We ran r2SCAN+rVV10 on VAu$_{2}$Cs$_{2}$Te$_{4}$ (C222, no. 21) and found that its ω$_{p}$ is 1.08 eV, its square root of the mean-square Fermi velocity is 2.24 ×10⁵ m/s, its bulk resistivity × electron mean free path is 98.6 ×10⁻¹⁶ Ω m², its lowest free-carrier plasma energy is 0.40 eV, its largest principal value of ω$_{p}$ is 1.33 eV and its electrical resistivity times electron mean free path (ρ·λ) for transport along the best axis is 66.1 ×10⁻¹⁶ Ω m².

We ran r2SCAN on Fe$_{8}$As (I4/mmm, no. 139) and found that its ω$_{p}$ is 3.93 eV, its square root of the mean-square Fermi velocity is 3.44 ×10⁵ m/s, its bulk resistivity × electron mean free path is 12.8 ×10⁻¹⁶ Ω m², its lowest free-carrier plasma energy is 3.48 eV, its largest principal value of ω$_{p}$ is 4.70 eV and its electrical resistivity times electron mean free path (ρ·λ) for transport along the best axis is 9.78 ×10⁻¹⁶ Ω m².